Simulation summary

DFT (LDA) gives Cr₂Br₅ (C2/c) a net magnetic moment μ of 1.00 μB/atom.

LAK gives Pb2SnGe (P-4m2) a DOS within ~0.2 eV of EF of 0.207 states/eV per atom and an average vF of 6.355 10⁵ m/s.

DFT-PBE gives Ga3Sb2As (P3m1) (+0.75% biaxial strain in the (0001) plane) a DOS within ~0.2 eV of EF of 0.035 states/eV per atom.

Measurements on Sr2IrO4 (I4/mmm) find a = 3.89, c = 12.92 Å (K2MgF4 type). DFT-PBEsol predicts that Sr2IrO4 (I4/mmm) has a crystal density of 7.468 g cm⁻³, a nearest-neighbor distance averaged over all atoms of 2.109 Å, a lattice constant a of 3.907 Å, a c of 12.57 Å and an average Ir-site bond length (6 nearest neighbors) of 1.986 Å.

DFT-PBEsol gives HfNbC₂ (P4/mmm) a Debye temperature from elastic constants of 648.9 K.

PW91 gives IrPdGe (P6̄2m) a DOS within ~0.2 eV of EF of 0.657 states/eV per atom.

MACE-MPA-0 (machine-learned potential) gives TiTaRu₂ (P4/mmm) a ΔHf of -0.56 eV atom⁻¹.

DFT-r2SCAN gives Fe₂MnAlO₆ (P4/mmm) (external pressure of 8 GPa) a DOS within ~0.2 eV of EF of 0.364 states/eV per atom, a spin polarization near the Fermi level of -97.80 % and a maximum local spin moment of 3.809 μB.

DFT-PBE gives KYS₂ (R3̄m) a VRH shear modulus G of 27.87 GPa, a VRH Young's modulus of 68.87 GPa, an elastic constant C11 of 90.72 GPa, an elastic constant C12 of 24.37 GPa and an elastic constant C13 of 22.56 GPa.

DFT-PBE gives HfTi₃O₈ (Pmmm) (+1.6% uniaxial strain parallel to [010]) a calculated smallest direct gap of 1.806 eV.

HSE06@PBE gives LiAgP₂S₆ (C2) (biaxial ε∥ = -0.5%, (010) plane) a calculated Eg of 2.33 eV.

revTPSS gives Hg2Zn3S3Se2 (R3m) (remark: doubtful: the gap is so narrow that the bands may be crossed or inverted) a calculated smallest direct gap of 0.087 eV.

DFT-PBEsol gives Sc3In2N5 (C2/m) (+0.5% uniaxial strain along [001]) (remark: doubtful: the differences between the cells may be largely numerical noise or rounding) a directionally averaged hole effective mass (harmonic mean) of 0.505 mₑ.

DFT-r2SCAN gives In₇AlAs₆Sb₂ (Pm) a ΔHf of -0.35 eV atom⁻¹.

revTPSS predicts that HfAgGa₂ (P4/mmm) (biaxial ε∥ = +1.5%, (001) plane) has a DOS within ~0.2 eV of EF of 0.329 states/eV per atom and an average vF of 7.038 10⁵ m/s.

Measurements on Fe (Im-3m) find a C12 of 146.5 GPa (bcc), a C44 of 112 GPa (α, single crystal, 293 K, ultrasonic), an ordered moment of 2.2 μB (for Fe, polarized neutron diffraction), a Poisson's ratio of 0.291 (isotropic-solid value), a longitudinal speed of sound of 5.85 km/s (293 K, isotropic solid) and a transverse speed of sound of 3.23 km/s (polycrystal, 293 K). rSCAN gives alpha-iron an elastic constant C12 of 165.8 GPa, an elastic constant C44 of 96.53 GPa, a maximum local spin moment of 2.726 μB, a Poisson's ratio (Voigt–Reuss–Hill average) of 0.351, an isotropic aggregate VP of 5.836 km/s and a speed of sound (shear waves, polycrystal) of 2.797 km/s.

PBE+D3(BJ) gives Sb4S3Se3 (Pmc21) a conduction-band effective mass of 0.39 mₑ.

GFN1-xTB (tight binding) predicts that NbW₃S₃Se₅ (Pm) has an average volume per atom of 17.8 Å^3/atom.

MACE-MPA-0 (machine-learned potential) predicts that BaPbTi₂O₆ (Amm2) (+1.6% uniaxial strain parallel to [001]) has an elastic strain energy of 1.078 meV per atom and a uniaxial stress (tension positive) of 1.550 GPa.

DFT-r2SCAN gives HfSiC₂ (P3m1) a calculated smallest direct gap of 1.026 eV.

DFT-PBEsol gives lithium nickel silicate (Li₂NiSiO₄) (Fmm2) a net magnetic moment μ of 0.00 μB/atom.

DFT-PBE gives MgY₂Ge₂ (P4/mbm) a DOS within ~0.2 eV of EF of 0.287 states/eV per atom.

SevenNet-l3i5 (machine-learned potential) gives Mg₂Sn₂S₃Se (Cm) a B0 of 32 GPa.

PET-OMat-S (machine-learned potential) gives Hg3S2Se (Imm2) a ΔHf of -0.14 eV atom⁻¹.